Crystal; Symmetry; System; Method; Remark; Result
Nb2SrBa3O9; P-3m1; shear strain of +4.5% between the [1-100] and [11-20] directions; HSE06@PBE; -; computed smallest valence-to-conduction band gap at the same k-point 4.831 eV
SnAl2BaO6; R32; -; SevenNet-l3i5+D3(BJ) (machine-learned potential); without LO-TO splitting; highest-frequency Γ mode without LO–TO splitting 771 1/cm
Hf3GeO8; Pmmm; -; SevenNet-0 (machine-learned potential); -; average volume per atom 12.0 Å³ per atom
WVSeTe3; P3m1; +2.4% biaxial strain in the (0001) plane, other dimensions held; optB88-vdW; -; magnetization M 0.16 μB per atom
SbBN2; P-3m1; -; rev-vdW-DF2; -; average volume per atom 14.0 Å³ per atom
K4Ag2AsBi; Amm2; -; GGA-PBEsol; -; E_form -0.33 eV per atom
AuIn2Sn2; C2/c; +3.6% uniaxial strain along [001]; GGA-PBE; doubtful; strain energy E_s 3.816 meV per atom
W2ZnCdO8; P2; ε_biax = -1% in the (001) plane; vdW-DF-cx; doubtful; CBM effective mass 2.23 mₑ